Calculated properties

MnSc2Se4 (C2/m); r²SCAN+rVV10; E_f -1.67 eV/atom
lithium titanium vanadium nitride Li2Ti2VN5 (#15); DFT-r2SCAN; E_f -1.36 eV/atom
Zn3InAlN4 (Pna21); DFT-r2SCAN; ρ_calc 5.99 g/cm³; signed distance to the hull of all other phases (positive above) 33 meV atom⁻¹; atomization energy per atom 3.65 eV/atom
ZrAsF (#7); r²SCAN+rVV10; signed distance to the hull of all other phases (positive above) 63 meV atom⁻¹; DOS at EF 0.16 per eV per atom
ScIrS3 (C2/m); r²SCAN+rVV10; ρ_calc 5.88 g/cm³; atomization energy per atom 5.50 eV/atom
strontium zinc oxide Sr4ZnO5 (#164); DFT-r2SCAN; volume per atom 17.6 Å³ per atom
Ba2LaTi3H3O6 (#164); DFT-r2SCAN; ρ_calc 5.72 g/cm³; signed distance to the hull of all other phases (positive above) 90 meV atom⁻¹; atomization energy per atom 5.51 eV/atom; DOS at EF 0.33 per eV per atom
Cu3MgO4 (P-43n); r²SCAN+U; volume per atom 10.1 Å³ per atom
NbO2(CO2) (#166); r²SCAN+rVV10 (remark: the magnetic order is undecided); magnetic moment per atom 0.17 μB/atom
CaAlSbO4 (P21/c); DFT-r2SCAN; volume per atom 14.4 Å³ per atom
Zr3Se5 (P-1); r²SCAN+rVV10; volume per atom 23.9 Å³ per atom
LaCI (C2/m); r²SCAN+rVV10; ρ_calc 5.42 g/cm³; atomization energy per atom 5.57 eV/atom; DOS at EF 0.321 per eV per atom